Task: estimate the DFT-PBE result for the (110) facet of L10 NiMn (8.2 Å film).
Answer: work function 4.53 eV

Task: estimate the DFT (LDA) result for the (001) surface of CaMoO4 in I41/a (5.5 Å film).
Answer: valence band maximum below the vacuum level 7.61 eV

Q: What does DFT-PBEsol give for the (11-20) surface of Zn2SeTe in R3m (6.2 Å film)?
A: The EA is 3.79 eV.

Q: What does DFT-PBE give for a 2D form of YCBr?
A: The work function is 4.56 eV.

Q: What does DFT-PBEsol give for the (0001) facet of hexagonal Na$_{3}$Sb (9.5 Å film)?
A: The EA is 2.25 eV.
Experimentally, Na3Sb (P63/mmc) has an electron affinity of 2.1 eV.

Task: estimate the DFT-PBEsol result for HfMo2TiO8 in Pmmm (remark: doubtful: it includes the strain energy of another functional's geometry).
Answer: formation energy per atom -2.67 eV atom⁻¹

Task: estimate the DFT-PBEsol result for the (100) facet of orthorhombic CoAuSi$_{2}$ in Pmn2$_{1}$, no. 31 (3.5 Å film) (remark: doubtful: it includes the strain energy of another functional's geometry).
Answer: surface energy σ 1.39 J m-2

Q: What does GFN1-xTB (tight binding) give for SnSi3 in Cm?
A: The atomic volume is 24.1 Å³ per atom.

Task: estimate the DFT-PBE result for the (0001) facet of β-Sn$_{3}$N$_{4}$ (8.7 Å film).
Answer: average nearest-neighbour interatomic distance 2.030 Å, slab thickness between the outermost nuclei 7.708 Å and shortest nearest-neighbor distance 1.971 Å

Task: estimate the DFT-PBE result for V$_{\mathrm{Se}}^{×}$ in cubic PdSe$_{2}$ in Pa$\bar{3}$, no. 205 (24-atom cell).
Answer: average outward displacement of the defect's nearest neighbors 0.014 Å and largest displacement of a host atom 0.155 Å

Task: estimate the WC result for S$_{\mathrm{O}}$ (4-fold site) in trigonal HgZnO$_{2}$ in P3m1, no. 156 (1 in 18) (remark: doubtful: it includes the strain energy of another functional's geometry).
Answer: energy of substitution 0.89 eV

Task: estimate the DFT (LDA) result for Al substituting for Sn in SnPb2Se2Te in C2/m (1 in 5).
Answer: computed gap between the highest occupied and lowest unoccupied levels 0.000 eV